Simulation summary

According to r²SCAN+D3(BJ)-ATM, H1 Na2 P1 Zn1 (010) (P21/m) (9.9 Å thick film) has an electron affinity of 2.11 eV.
At the HSE06 hybrid DFT level, matlockite-type gadolinium oxychloride (100) (5.8 Å thick film) shows an electron affinity of 1.51 eV.
According to r²SCAN+D4, As2 Ba1 Cd1 Sr1 (110) (Cmc21) (8.7 Å thick film) has an electron affinity of 1.89 eV.
At the HSE06 hybrid DFT level, Cd1 Hg4 S6 Zn1 (010) (Cm) (12.2 Å thick film) shows an electron affinity of 4.68 eV.
At the HSE06@PBE level, Ca2 N2 Zn1 (100) (I4/mmm) (3.6 Å thick film) shows an electron affinity of 1.44 eV.
At the HSE06 hybrid DFT level, Cu1 K1 S1 (001) (Pnma) (6.2 Å thick film) shows an electron affinity of 1.17 eV.
At the r2SCAN meta-GGA level, F5 K4 Rb1 (100) (C2/m) (11.0 Å thick film) shows an electron affinity of 0.82 eV.
According to r2SCAN meta-GGA, beta-silver gallium oxide (100) (10.9 Å thick film) has an electron affinity of 5.16 eV.
According to rev-vdW-DF2, a two-dimensional crystal of Hf1 S6 Zr2 (P-31m) (3-layer stack) has an electron affinity of 5.52 eV.
At the DFT (PBEsol) level, Hg1 S2 Zr1 (11-20) (R-3m) (5.4 Å thick film) shows an electron affinity of 4.60 eV.
At the rev-vdW-DF2 level, a (010) film of Cu2SnS3 (about 11 Å thick (on the ordered crystal's own axes)) shows an electron affinity of 4.88 eV.
At the HSE06 hybrid DFT level, the (100) surface of BeZnSn2As4 (I-4) (14.3 Å film) shows an electron affinity of 3.70 eV.
According to DFT (PBEsol), As1 Te2 Tl1 (11-20) (R3m) (8.3 Å thick film) has an electron affinity of 3.96 eV.
According to r2SCAN meta-GGA, the (100) surface plane of lead dioxide (PbO2) (Pnnm) (12.5 Å thick film) has an electron affinity of 7.48 eV.
At the WC level, Cl4 Cu2 K1 Tl1 (010) (I222) (11.0 Å thick film) shows an electron affinity of 3.00 eV.
At the sX-LDA level, the (101) surface plane of zinc aluminum selenide (ZnAl2Se4) (I-42m) (4.9 Å thick film) shows an electron affinity of 5.06 eV.
According to WC, B2 N1 P1 (110) (Pmc21) (7.5 Å thick film) has an electron affinity of 4.11 eV.
At the HSE06 hybrid DFT level, Au1 O1 P2 Y2 (110) (C2/m) (7.7 Å thick film) shows an electron affinity of 3.04 eV.
At the HSE12 level, the (100) surface plane of strontium selenite (SrSeO3) (P21/m) (4.2 Å thick film) shows an electron affinity of 0.85 eV.
According to HLE17, the (100) surface of BaAgBiS3 (P21/m) (8.2 Å film) has an electron affinity of 5.54 eV.
At the r2SCAN meta-GGA level, Al4 In1 N2 P3 (11-20) (R3m) (7.3 Å thick film) shows an electron affinity of 4.08 eV.
At the mTASK level, a thin (001)-oriented layer of Cs1 Li1 Pb1 Se2 (approximately 10 Å thick, indexed in the ordered unit cell, with K on the outermost Cs sites) shows an electron affinity of 1.05 eV.
At the HISS level, Au1 O1 (110) (P21/c) (10.9 Å thick film) shows an electron affinity of 6.48 eV.
At the HISS level, neutral V(Bi) in a sheet of Bi2 F8 Ni1 (33 atoms per supercell) (remark: doubtful) shows an electron affinity of 8.13 eV.
At the SOGGA level, Cu1 S2 Y1 (100) (Pnma) (6.6 Å thick film) shows an electron affinity of 3.32 eV.
At the DFT (PBEsol) level, the (11-20) surface of NiGeO3 (R-3) (7.4 Å film) shows an electron affinity of 5.78 eV.
At the r2SCAN meta-GGA level, the (11-20) surface of In2Al2BAs5 (R3m) (6.0 Å film) shows an electron affinity of 4.49 eV.
At the HSE06 hybrid DFT level, Br4 Cl2 Hf1 In2 (001) (C2/m) (11.9 Å thick film) shows an electron affinity of 3.24 eV.
According to DFT (PBEsol), a sheet of HfSn2Se6 (P-31m) (1 layer) has an electron affinity of 5.75 eV.
According to r²SCAN+D4, Br1 Cl4 Na5 (110) (C2/m) (3.8 Å thick film) has an electron affinity of 1.95 eV.
At the DFT (PBEsol) level, a two-dimensional crystal of zirconium tungstate (ZrW2O8) shows an electron affinity of 5.34 eV.
At the r²SCAN-L level, a two-dimensional crystal of Ga3 In3 S1 Te5 (remark: doubtful) shows an electron affinity of 3.90 eV.